Computed values

atomic B on the Si-terminated tetragonal MoSi2(112) surface, 1.2 B/nm², most stable site
functional: rev-vdW-DF2
B z-coordinate relative to the top atoms of the clean slab (positive towards vacuum): 0.25 Å
shortest B–Si distance: 2.01 Å
AIM atomic charge q_B: -1.27 e